Simulation summary

adlayer of Cp on Ir(111), cell cross-section 1.03 nm^2 | RPBE//rev-vdW-DF2 (remark: not checked against measurements) | average formation energy per adsorbate with respect to CH$_{4}$ and H$_{2}$ gases, 1.0 adsorbates/nm² 5.64 eV | average formation energy per adsorbate with respect to CH$_{4}$ and H$_{2}$ gases, 1.9 adsorbates/nm² 5.83 eV | average formation energy per adsorbate with respect to CH$_{4}$ and H$_{2}$ gases, 2.9 adsorbates/nm² 6.10 eV | average formation energy per adsorbate with respect to CH$_{4}$ and H$_{2}$ gases, 3.9 adsorbates/nm² 6.71 eV
Ti in place of Al at the 180° domain wall on (11-20) in wurtzite AlN, the armchair inversion boundary, charge +1, one defect per 107 Å² of wall, wall moving held flat | r²SCAN+rVV10 (remark: not checked against measurements; uncorrected for its images' field, which can attract the wall) | E$_{a}$ for the wall step through the defect, easier direction 1.805 eV | barrier to the wall stepping through the defect in the less favorable direction 1.805 eV | overall barrier to wall passage through the defect, lower-barrier direction 2.125 eV | overall activation energy for the domain wall to cross the defect, harder direction 2.126 eV
amorphous InGaZnO4 of low density (5.24 g/cm³), O atom (bonded to 1 In, 1 Ga and 1 Zn; 3.01 Å from the defect) at an O vacancy holding two H (charge 0; as two H on metals; the missing O was bonded to 2 Ga and 2 Zn; nearest metals Ga at 1.8 Å, Zn at 2.1 Å, Ga at 2.7 Å, Zn at 2.7 Å and Zn at 3.6 Å) | DFT-r2SCAN (remark: such values missed their lab check; a learned potential made the glass; includes a lasting rearrangement of the glass; the sign means little, as η is near 1) | NQCC C_Q for ¹⁷O 4.06 MHz | asymmetry parameter η of the electric field gradient tensor 0.91
Mo (space group Im$\bar{3}$m, no. 229), free-standing 0.67 nm thick (110) film, 3 atomic planes, ordered array of 7.1 H adatoms per nm² on the upper surface | DFT-r2SCAN | electronic density of states D(E$_{F}$) per atom of the conducting material 0.952 states/(eV atom)
gaseous ZrCl(OH)2⁺, singlet, cation of: chlorodihydroxozirconium | ωB97X-D3(BJ) | Zr–Cl separation 2.286 Å | centre-to-ligand Zr–O distance 1.858 Å | Cl-Zr-O bond angle 112 deg | θ_O-Zr-O 113 deg
asymmetrical tilt boundary ($\bar{9}$ 16 $\bar{7}$)/($\bar{1}$ 1 0) in face-centered cubic copper, tilt axis [111], misorientation 25.9° | PBEsol + Landauer transport (remark: the same calculation in r2SCAN missed its lab check; a form of nearly equal energy has another resistance) | AR 0.174 fΩ m² | mean electron reflectance with the ($\bar{9}$ 16 $\bar{7}$) grain as the incident side 15.0 % | mean electron reflectance with the ($\bar{1}$ 1 0) grain as the incident side 18.3 % | specific Landauer conductance (per unit area) 0.9601 ×10¹⁵ S/m²
C on B's site beside P on N's site in free-standing monolayer h-BN | DFT-HSE06 (remark: depends on the cell's size; a lower bound, as the guest's own compounds aren't counted; not checked against measurements) | formation energy when neutral (B-rich, with C from graphite and P from black P) 4.75 eV | formation energy when neutral (N-rich, with C from graphite and P from black P) 4.75 eV
gas-phase dissociative electron attachment e⁻ + EtOH → CH2CH2OH + H⁻, parent molecule: ethanol | r²SCAN-D4//ωB97X-D3(BJ) (remark: not checked against measurements) | thermochemical threshold E$_{th}$(0 K) 3.41 eV
(100) surface of δ-ZnCl$_{2}$, reaction Zn* + 2 Cl* + 2 NMe3(g) → Zn vacancy + ZnCl2(NMe3)2(g) at a top Zn atom (originally bonded to 4 Cl), 1.82 nm^2 surface supercell | ωB97M-V//r²SCAN+rVV10 (remark: not checked against measurements) | ΔE$_{overall}$ per atom removed 0.33 eV
amorphous HfO$_{2}$ with 6.7 OH/nm², reaction O-H* + AlMe2(OiPr) → O-AlMe(OiPr)* + CH4 (AlMe2(OiPr) = isopropoxodimethylaluminium), simulation cell cross-section 1.19 nm² | HSE06-D3(BJ)//r²SCAN+rVV10 (remark: r2SCAN+rVV10 missed its lab check on barriers; includes a rearrangement of the surface; one patch of a glass that a learned potential made) | reaction barrier from the adsorbed state 1.08 eV
the Cu vacancy on Al/Cu-terminated C2/m CuAl(20-1), top atoms shifted to the lowest form found in the cut's own cell, cell with β = 125° | r²SCAN + transition-state theory with r²SCAN vibrations (remark: this method missed its lab check on pure metals' adatoms; a lower path may exist; this form of the face wouldn't be stable in equilibrium) | log10 of the in-plane defect diffusivity perpendicular to [0$\bar{1}$0] in cm²/s at 300 °C -14.9
clean RuAl(110) slab, intact adsorbed Mo(CO)6, adsorbate coverage of 1.00 per nm² | r²SCAN on r²SCAN+rVV10 geometries (remark: at best metastable, as a reacted form is lower) | adsorbate-modified work function 5.38 eV
the gas-phase ion-pair formation e⁻ + InBr3(thf) → InBr2(thf)⁺ + Br⁻ + e⁻, thf: tetrahydrofuran | PBE0-D3(BJ)//ωB97X-D3(BJ) (remark: not checked against measurements) | thermochemical threshold E$_{th}$(0 K) 6.73 eV
Mg-doped polar orthorhombic Hf$_{0.5}$Zr$_{0.5}$O$_{2}$ (Pca2₁) with Mg on 3.12% of cation sites and charge-compensating vacancies on 1.56% of O sites, (001) film, 0% biaxial strain, Zr$_{16}$Hf$_{15}$MgO$_{63}$ SQS cell, homogeneous polarization switching via the tetragonal phase | r²SCAN+rVV10 | transition-state volume per cation 33.52 Å^3 | calculated band gap E$_{g}$ (at the transition state) 4.46 eV
5-layer stack of MoS2 in AbA BaB CbC BaB AbA stacking, atomic planes listed from the bottom, A/B/C for anions and a/b/c for cations | r²SCAN+rVV10 (remark: not checked against measurements) | change in average atomic-site electrostatic potential from layer 1 to layer 2 (numbered from the bottom up) 8.6 mV | number of electrons transferred per unit area from layer 1 to layer 2 above it -0.05 ×10¹² cm⁻² | change in average atomic-site electrostatic potential from layer 2 to layer 3 (numbered from the bottom up) 56.2 mV | number of electrons transferred per unit area from layer 2 to layer 3 above it -1.81 ×10¹² cm⁻² | change in average atomic-site electrostatic potential from layer 3 to layer 4 (numbered from the bottom up) -56.2 mV | number of electrons transferred per unit area from layer 3 to layer 4 above it 1.81 ×10¹² cm⁻²
wet chemical oxidation of the In-As bond in InAs (cluster model In(OH)$_{2}$(H$_{2}$O)-AsH$_{2}$) by HO$_{2}$⁻ in water, multistep oxidation in 1 M etchant with 3 extra explicit solvent waters | ωB97M-V/SMD//B3LYP-D4 (remark: this method missed its lab check; probably too high, as this functional overestimates saddles with a long O-O bond; the metal has fewer neighbors than in many solids, so may react far more easily than its film; the metal may hold too few waters; ωB97M-V's barriers on metals are below measured ones) | gas-phase electronic contribution to the activation free energy at 25 °C 112.2 kJ/mol | continuum solvation contribution to the Gibbs energy of activation at 25 °C 18.6 kJ/mol | ZPE part of the Gibbs barrier (25 °C) -11.6 kJ/mol | thermal enthalpy contribution to the Gibbs free energy of activation at 25 °C 3.3 kJ/mol | entropy term (-TΔS) of the free energy barrier at 25 °C -7.2 kJ/mol
CoSi$_{2}$ (space group Fm$\bar{3}$m, no. 225), off-center F on Si's site | DFT-PBEsol (remark: not checked against measurements) | formation energy relative to the most stable F site in the extreme Co-rich limit, where a native defect has zero formation energy 0.94 eV | formation energy relative to the most stable F site in the extreme Si-rich limit, where a native defect has zero formation energy 2.22 eV | formation energy relative to the most stable F site, at the midpoint of the chemical potential range 1.58 eV
CSi (space group P6$_{3}$mc, no. 186), (0001)-oriented surface, 4H polytype, 20.1 Å slab, relaxed in the 1×1 cell, cut between atomic planes 1.89 Å apart, with Si outermost on one side and C on the other, on the side cut with C outermost, for the Si atom 0.42 Å below the outermost atom | DFT-r2SCAN (remark: may depend on the slab's thickness) | outward displacement from the ideal bulk position 0.04 Å | displacement parallel to the surface from the ideal bulk site 0.00 Å | net Bader charge 2.80 e | shortest Si-C interatomic distance 1.826 Å | atomic magnetic moment 0.04 μ_B
bare Co(0001), ordered monolayer of the phosphonic acid C11H25O3P (R-PO(OH)2 → RPO3H* + ½ H2, R = undecyl), 4.76 molecules per nm², 1 per cell | rev-vdW-DF2 (remark: this kind of calculation missed its lab check; such changes were mostly too negative) | work function difference (coated minus uncoated) -1.74 eV
the gas-phase dissociative electron attachment e⁻ + ZnMe(O2CH) → ZnMe + O2CH⁻ | CCSD(T)//ωB97X-D3(BJ) (remark: not checked against measurements) | thermochemical threshold E$_{th}$(0 K) 1.35 eV
amorphous In-Ga-Zn-O (In:Ga:Zn = 1:2:1), O atom (bonded to 1 In and 2 Ga; 3.52 Å from the defect) at an O vacancy holding one H (charge +1; as H on metal; the missing O was bonded to 1 In and 2 Ga; nearest metals Ga at 1.9 Å, In at 2.0 Å, Ga at 2.9 Å, In at 3.1 Å and Zn at 3.3 Å) | DFT-r2SCAN (remark: such values missed their lab check; a learned potential made the glass; includes a lasting rearrangement of the glass) | NQCC C_Q for ¹⁷O 3.51 MHz | asymmetry parameter η of the electric field gradient tensor 0.39
the gas-phase dissociative ionization e⁻ + GeH3Et → GeH2Et + H⁺ + 2 e⁻ | CCSD(T)//ωB97X-D3(BJ) (remark: not checked against measurements) | thermochemical threshold E$_{th}$(0 K) 17.22 eV
metathesis reaction InF$_{3}$ + AlH$_{3}$ → InHF$_{2}$ + AlH$_{2}$F in the gas phase | r²SCAN-D4//ωB97X-D3(BJ) (remark: not checked against measurements) | enthalpy change of the reaction at 298 K -173.3 kJ/mol
zinc-blende InAs (space group F-43m), Cd on In's site | r²SCAN+rVV10 with HSE06 band edges + a hydrogenic model with r²SCAN's band mass (remark: spin-orbit coupling matters here, and is left out; this method missed its lab check) | (0/−1) CTL above the VBM 0.02 eV | (0/−1) CTL below the CBM 0.40 eV [expt.: InAs (F-43m): defect level above the valence band = 11 meV (for Cd, acceptor)]
cubic O$_{3}$Y$_{2}$, vacancy-assisted diffusion of substitutional Ti on Y sites, path: the lowest for long-range travel, charge -2 | DFT-PBEsol (remark: a rival form or path lies close; not checked against measurements) | lowest principal component of the activation elastic dipole tensor, transition state minus the orientation average of the ground state (positive if the crystal expands) -5.0 eV | intermediate principal value of the saddle-point elastic dipole tensor relative to the orientation-averaged ground state (positive = expansive) 3.6 eV | ΔP$_{max}$, largest principal elastic dipole of the transition state after subtracting the orientation-averaged ground-state dipole (positive for dilatation of the crystal) 15.3 eV
aqueous Ga(OH)$_{2}$(H$_{2}$O)-OGa(OH)$_{2}$(H$_{2}$O) + H$_{2}$O$_{2}$ reaction (Ga–O cleaved, etchant O–O bond preserved, Ga$_{2}$O$_{3}$ cluster model), 3 additional explicit H₂O, etchant at 1 mol L⁻¹, path starting with binding of the new group at the metal center | ωB97M-V/C-PCM//B3LYP-D4 (remark: this method missed its lab check; in ωB97M-V/SMD it lies below a neighboring minimum, so is no barrier from that side; includes the metal's uptake of water; the metal may hold too few waters; forms with a further bridge, which can be much lower, were left out) | ΔG$_{TS1}$ relative to the sum of the isolated reactants (Ga–O bond making, T = 25 °C) 3.8 kJ/mol | free energy at 25 °C of the second activated complex (2 hydrogen transfers) relative to the sum of the individual reactant free energies 14.0 kJ/mol
Si(111), with one H on each top Si atom, ordered monolayer of the alkene C14H25F3 (Si-H* + R-CH=CH2 → Si-CH2CH2R*, R = 12,12,12-trifluorododecyl), 3.91 molecules per nm², 2 per cell | BEEF-vdW on rev-vdW-DF2 geometries (remark: not checked against measurements) | ΔE$_{rxn}$ per molecule (vs uncoated surface + gas, negative if favourable) -1.95 eV
gas-phase dissociative electron attachment e⁻ + HfCp(NMe2)2 → Hf(NMe2)2⁻ + Cp | r²SCAN-D4//ωB97X-D3(BJ) (remark: not checked against measurements) | thermochemical threshold E$_{th}$(0 K) 4.14 eV
electron ionization of gaseous MoF$_{4}$(NH$_{2}$) with neutral loss of MoF$_{4}$ to leave NH$_{2}$⁺ and 2 free electrons | B2GP-PLYP-D3(BJ)//ωB97X-D3(BJ) (remark: not checked against measurements) | thermochemical threshold E$_{th}$(0 K) 14.14 eV
reaction HN(CH3)2* → N(CH3)2* + H* on Si-terminated ZrSi2(021) (axes c < a < b) | r²SCAN+rVV10//rev-vdW-DF2 (remark: not checked against measurements) | reaction energy with each species adsorbed separately -0.95 eV
gas-phase reaction Ru(hfac)2 → Ru(hfac) + hfac, hfac: hexafluoroacetylacetonato | a collision-limit estimate on ωB97M-V//PBE0-D3(BJ) (remark: not checked against measurements; a ground state's spin is unsure) | log10(k∞,max/s⁻¹) at 200 °C -27.0 | log10(k∞,max/s⁻¹) at 300 °C -18.4 | log10(k∞,max/s⁻¹) at 400 °C -12.4
β-Si3N4(0001) with 6.0 OH and 6.0 NH per nm², reaction N-H* + Hf(NMe2)4 → N-Hf(NMe2)3* + HNMe2 (Hf(NMe2)4 = tetrakis(dimethylamido)hafnium) at a full inhibitor layer of bis(dimethylamino)dimethylsilane (bound by SiMe2(NMe2)2 + H* → SiC4H12N* + C2H7N; 2.0 per nm²), 1.50 nm² cell | ωB97M-V//r²SCAN+rVV10 (remark: not checked against measurements; a surface atom is drawn up, over an unknown barrier; from a constrained structure, not a true saddle; other bonds change too; the slab has a lower form) | transition-state energy relative to the separated reactants 4.33 eV | reaction barrier from the adsorbed state 4.97 eV | shift of the transition-state energy by the inhibitor, inhibited less uninhibited surface, each at its best site 4.73 eV